Computed values

Compound	Space group	System	Functional	Remark	Result
hexagonal diamond Si	P6<sub>3</sub>/mmc, #194	Mn<sub>Si</sub> center, 1 out of 72	HSE06	doubtful: it includes the strain energy of another functional's geometry	substitution energy 2.43 eV
rhombohedral Ge<sub>2</sub>IrNiSi<sub>2</sub>	R-3m, #166	neutral Vac<sub>Ir</sub> center, 24-atom host supercell, chemical potentials taken from the elemental phases	LDA	doubtful: it includes the strain energy of another functional's geometry	E<sub>form</sub> 1.73 eV
(010)-oriented orthorhombic PdTa<sub>4</sub> surface	Fmmm, #69	9.0 Å thick film	r2SCAN+rVV10	doubtful: it includes the strain energy of another functional's geometry	surface formation energy 2.67 J/m^2
tetragonal Fe<sub>2</sub>MnNi	P4mm, #99	-	PET-OMat-S (machine-learned potential)	-	shear modulus (VRH average) 91.67 GPa; VRH-averaged elastic modulus E 204.5 GPa; second-order elastic constant C<sub>11</sub> 267.4 GPa; second-order elastic constant C<sub>12</sub> -38.28 GPa; second-order elastic constant C<sub>13</sub> 52.76 GPa; second-order elastic constant C<sub>33</sub> 134.7 GPa
tetragonal AgCu<sub>4</sub>	I4/mmm, #139	-	EAM (force field)	-	average volume per atom 12.9 Å^3/atom
AgBO2	C2/c	(001) surface, 7.6 Å film	GW (G0W0@r2SCAN)	-	calculated bandgap 5.01 eV
Ga<sub>5</sub>Ir<sub>6</sub>Ni	-	slab model of the (001) surface, parent-cubic {110} orientation, thickness of about 13 Å, with replacement of the outermost gallium by aluminum	PBEsol+DMFT	-	largest lasting magnetic moment of any d shell in the paramagnetic regime 0.338 μ_B; largest unscreened (instantaneous) d-shell local moment 1.080 μ_B; quasiparticle mass enhancement 1/Z 1.255
(001)-oriented tetragonal Ge<sub>2</sub>MnVZr<sub>2</sub> surface	P-4m2, #115	7.1 Å thick film	PBEsol	-	WF 3.24 eV